Calculated properties

MgBe3O4 (I-42m) by revPBE → calculated energy gap 5.67 eV
SnO2 (P3_221), at a pressure of 8 GPa by PBE → calculated energy gap 1.04 eV [lab value: SnO2 (phase not stated) at ambient pressure: band gap = 3.5 eV (before swift heavy ion irradiation)]
GaPbAg4La2 (R-3m) by PBE → calculated energy gap 0.00 eV
GeBi2Te4, nanosheet by PBEsol → calculated energy gap 0.93 eV